Simulation summary

CuFeSe2 (copper iron selenide) [P-42m]
functional: DFT (PBEsol)
cell length a: 5.347 Å
cell length c: 5.324 Å

CsRbSrSn2S4 [Cm]
functional: LAK
remark: doubtful: it includes the strain energy of another functional's geometry
formation enthalpy: -1.29 eV atom⁻¹

CdGa4Bi4S [Cm], neutral bismuth vacancy (V_Bi) (site 3 of 4), 30-atom cell
functional: SOGGA
remark: doubtful
total magnetic moment per cell: 0.230 μB
largest atomic spin magnetic moment: 0.021 μB

LiGeBiTe3 [P3m1], (11-20) surface, 8.5 Å film
functional: hybrid DFT (HSE06)
electron affinity χ: 3.56 eV

Ni3InAl2, (110) film, about 8 Å thick (on the ordered crystal's own axes), with Si for the outermost Al
functional: DFT (PBEsol)
mean nearest-neighbor separation: 2.434 Å
thickness d from the bottommost to the topmost atom: 6.819 Å
substituent–host nearest-neighbor distance in the film: 2.348 Å

Pt2Cu5Zn [Pbam], neutral Zn-on-Pt antisite, 32-atom cell, from the pure elements
functional: hybrid DFT (HSE06)
remark: doubtful: it includes the strain energy of another functional's geometry
defect formation enthalpy ΔH_f: 0.86 eV

(001)-oriented HfCrAl4 surface [Pmma], 13.1 Å film
functional: HSE12
calculated bandgap: 0.00 eV

TiMoSeTe3 [C2/m], sheet, 2 layers
functional: rVV10
E_vac − E_F: 5.33 eV

ordered AuBr0.5I0.5 [P42cm], 2D sheet, 1 layer
functional: PET-OMat-S+D3(BJ) (machine-learned potential)
formation enthalpy: -0.12 eV atom⁻¹

Mg3Zr [P4/mmm], neutral Zr vacancy, 48-atom cell
functional: DFT (PBEsol)
near-Fermi-level density of states (DOS, window half-width ≈ 0.4 eV): 0.652 states/eV per atom

FeCo14Ge [P4/mmm]
functional: HSE03
largest atomic spin magnetic moment: 3.286 μB

(100)-oriented Ac4CoCl5 surface [Immm], 8.0 Å film
functional: DFT (r2SCAN)
surface energy γ: 0.58 J/m^2

Ba2InPbP, (010) surface slab, about 10 Å thick (on the ordered crystal's own axes)
functional: HSEsol
remark: doubtful: this k-mesh is coarse for a metal
ionisation energy: 3.45 eV

LuCuSi [P63/mmc], substitutional yttrium on the lutetium site (Y_Lu), 1 in 8
functional: PET-MAD-S 1.6 (machine-learned potential)
ΔE_sub: -0.14 eV

(001)-oriented Zr2NiCu surface [P21/m], 5.9 Å film
functional: hybrid DFT (HSE06)
remark: doubtful: it includes the strain energy of another functional's geometry
surface energy γ: 2.11 J/m^2

Sr5Pd2Sn [Fmmm]
functional: r2SCAN+SOC
near-Fermi-level density of states (DOS, window half-width ≈ 0.4 eV): 0.562 states/eV per atom

MoFe4 [P-1]
functional: SOGGA
net spin moment: 1.69 μ_B/atom

(001)-oriented BaAgI3 surface [C2/m], 20.3 Å film
functional: hybrid DFT (HSE06)
ionisation energy: 5.93 eV

V3Mo2Pd [P4/mmm], neutral palladium vacancy (Vac_Pd), 24-atom cell, from the pure elements
functional: hybrid DFT (HSE06)
remark: doubtful: it includes the strain energy of another functional's geometry
defect formation enthalpy ΔH_f: 2.41 eV

InAsS3, Si substituting for As in a sheet, 1 in 4
functional: hybrid DFT (HSE06)
calculated maximum gap around the Fermi energy: 0.957 eV
calculated E_LUMO − E_HOMO: 0.000 eV

ordered Ba0.25Ca0.75Pd2 [P3m1]
functional: DFT (PBEsol)
near-Fermi-level density of states (DOS, window half-width ≈ 0.4 eV): 0.421 states/eV per atom

(100)-oriented ScFeSi surface [P4/nmm], 9.7 Å film
functional: DFT (PBEsol)
E_vac − E_F: 4.11 eV

(10-11)-oriented PdAu2 surface [R-3m], 8.6 Å film
functional: hybrid DFT (HSE06)
remark: doubtful: it includes the strain energy of another functional's geometry
surface energy γ: 1.26 J/m^2

(100)-oriented ordered ZnS0.25Te0.75 surface [I-42m], 14.7 Å film
functional: DFT (PBEsol)
calculated E_g (direct): 0.915 eV

(010)-oriented AgInZrTe3 surface [P21/m], 6.1 Å film
functional: DFT (r2SCAN)
surface energy γ: 0.41 J/m^2

PtPd3Te8 [P-3m1]
functional: DFT (PBEsol)
lowest zone-center optical phonon frequency (negative if imaginary): 29.10 cm^-1

ZrTiMoIr [F-43m], neutral interstitial hydrogen (H_i), 32-atom cell
functional: r2SCAN+SOC
near-Fermi-level density of states (DOS, window half-width ≈ 0.4 eV): 0.665 states/eV per atom

CaRhP [P213], C substituting for P, 1 in 8
functional: hybrid DFT (HSE06)
ΔE_sub: 2.90 eV

In5Al3P3As5 [Pm], neutral arsenic vacancy (V_As) (site 4 of 5), 32-atom cell
functional: PBEsol0
remark: doubtful: the run may have ended in a false, metastable or unconverged electronic or spin state
calculated maximum gap around the Fermi energy: 0.537 eV
calculated E_LUMO − E_HOMO: 0.000 eV
total magnetic moment per cell: 0.250 μB
largest atomic spin magnetic moment: 0.026 μB

D019 WIr3 [P63/mmc], neutral iridium vacancy (V_Ir), 24-atom cell, Ir-rich
functional: DFT (PBEsol)
defect formation enthalpy ΔH_f: 2.75 eV

Au12Ag3Ga [P4/mmm], neutral gold vacancy (V_Au) (site 3 of 5), 32-atom cell, from the pure elements
functional: DFT (PBEsol)
defect formation enthalpy ΔH_f: 0.82 eV

delafossite PdCoO2, substitutional boron on the cobalt site (B_Co), 1 in 7
functional: DFT (r2SCAN)
ΔE_sub: -0.45 eV